crystal	symmetry	case	method	remark	result
barium aluminum zirconium oxide BaAl2ZrO6	No. 123	-	PW91	-	hole mass (harmonic mean over directions) 2.033 m_e
indium aluminum phosphide InAl4P5	No. 160	under uniaxial strain of -2% in the [0001] direction	SCAN	-	hole mass (harmonic mean over directions) 0.394 m_e; energy relative to the unstrained cell 4.179 meV/atom; uniaxial stress, positive in tension -3.020 GPa
Ga2AlP2As	No. 156	-	PBEsol	-	hole mass (harmonic mean over directions) 0.184 m_e; shear modulus (Hill average) 47.36 GPa; Young's modulus (Hill average) 118.8 GPa; elastic constant C11 152.4 GPa; elastic constant C12 49.13 GPa
yttrium scandium indium nitride YSc4InN6	No. 8	-	PBEsol	-	hole mass (harmonic mean over directions) 0.404 m_e
gallium aluminum oxide GaAlO3	No. 161	-	PW91	-	hole mass (harmonic mean over directions) 1.477 m_e
Na2ZrMoO6	R3	-	LAK	doubtful	hole mass (harmonic mean over directions) 3.734 m_e
potassium lanthanum tin oxide KLaSn2O6	No. 121	biaxial ε∥ = -1.5%, (001) plane	PBEsol+D3	-	hole mass (harmonic mean over directions) 1.306 m_e; energy relative to the unstrained cell 5.078 meV/atom; mean in-plane stress, positive in tension -4.162 GPa
Sc2InN3	P-3m1	-	r2SCAN	-	hole mass (harmonic mean over directions) 0.423 m_e
CsRbClI	P4mm	-1.2% biaxial strain in the (001) plane	PBEsol	doubtful	hole mass (harmonic mean over directions) 1.171 m_e
SnSiO4	R-3m	at 2 GPa	r²SCAN+rVV10	doubtful	hole mass (harmonic mean over directions) 3.724 m_e
orthorhombic SiS2	-	-	PBE+D3(BJ)	-	hole mass (harmonic mean over directions) 1.512 m_e
Li2SiO3	No. 36	biaxial ε∥ = -0.8%, (100) plane	LDA	-	hole mass (harmonic mean over directions) 2.260 m_e; energy relative to the unstrained cell 0.814 meV/atom; mean in-plane stress, positive in tension -1.350 GPa
cubic double perovskite Ba2YNbO6	-	biaxial ε∥ = -1%, (111) plane	LAK	doubtful: the result may have an error that comes from the set-up or the analysis	hole mass (harmonic mean over directions) 1.510 m_e
beta-NaS	-	ε_biax = +3% in the (0001) plane, all other strains zero	PBE	doubtful	hole mass (harmonic mean over directions) 1.052 m_e
BaCuSeF	P4/nmm	-	PBEsol	doubtful	hole mass (harmonic mean over directions) 0.650 m_e
KLaSiS4	No. 11	uniaxial [100] strain of -1.5%, laterally clamped	PBEsol	doubtful	hole mass (harmonic mean over directions) 0.619 m_e